First-principles data

Sr₂Pd₃Si₅ (strontium palladium silicide) (Ibam) by r²SCAN → compression modulus 102 GPa